First-principles data

compound & system & functional & remark & result \\
\hline
initially bare hexagonal La2O3(0001), after adsorbing 7.5 HF per nm² & reaction HF(g) → HF(surface, split or whole), 1.20 nm² cell & r2SCAN+rVV10 & not checked against measurements; a rebuilt layer, which a real surface needn't reach & mean reaction energy (from zero up to this coverage) -2.65 eV; mean reaction energy (from 5.8 per nm² up to this coverage) -2.93 eV \\
Rh(111) + 8.0 Cl/nm² (adsorbed on the bare surface) & reaction Cl(g) → Cl(surface), cell area 0.75 nm² & r2SCAN+rVV10 & this method missed its lab check; r2SCAN+rVV10's magnetism here may be an artefact & mean reaction energy (from zero up to this coverage) -3.34 eV \\
Au(111) + 20.6 O/nm² (adsorbed on the bare surface) & reaction O(g) → O(surface), cell area 0.87 nm² & RPBE//r2SCAN+rVV10 & r2SCAN+rVV10 missed its lab check; a rebuilt layer, which a real surface needn't reach & mean reaction energy (from zero up to this coverage) -2.65 eV \\
initially bare (110)-oriented rutile GeO2 after replacement of 1.9 × 10¹⁴ O atoms/cm² with 2 Br per atom removed & reaction O(surface) + 2 HBr(g) → 2 Br(surface) + H2O(g), cell area 1.07 nm² & HSE06//r2SCAN+rVV10 & not checked against measurements; sensitive to the slab's thickness & mean reaction energy (from zero up to this coverage) -0.90 eV; mean reaction energy (from 0.9 per nm² up to this coverage) -0.86 eV \\
GaN(10-10), with one OH on each top Ga and one H on each top N, after replacing 6.1 OH per nm² by Cl & reaction OH(surface) + 1/2 Cl2(g) → Cl(surface) + 1/2 O2(g) + 1/2 H2(g), 0.99 nm² cell & HSE06//r2SCAN+rVV10 & not checked against measurements & mean reaction energy (from zero up to this coverage) 1.22 eV \\
Ge(110) with 1 ML on-top H (one per top Ge) and 0.7 O/nm² adsorbed & reaction O(g) → O(surface), cell area 1.36 nm² & RPBE//r2SCAN+rVV10 & r2SCAN+rVV10 missed its lab check on metals & mean reaction energy (from zero up to this coverage) -5.16 eV \\
initially bare α-MoO3(010), after replacing 1.5 O per nm² by S & reaction O(surface) + 1/2 S2(g) → S(surface) + 1/2 O2(g), cell area 1.29 nm² & r2SCAN+rVV10 & not checked against measurements; the slab may be too thin & mean reaction energy (from zero up to this coverage) 1.54 eV \\
SrTiO3(001) (tetragonal, SrO-terminated), starting from the bare surface, with 5.0 O per square nanometre exchanged for 2 Br apiece & reaction O(surface) + 2 HBr(g) → 2 Br(surface) + H2O(g), cell area 1.21 nm² & RPBE//r2SCAN+rVV10 & not checked against measurements; a rebuilt layer, which a real surface needn't reach & mean reaction energy (from zero up to this coverage) -2.10 eV; mean reaction energy (from 2.5 per nm² up to this coverage) -1.33 eV \\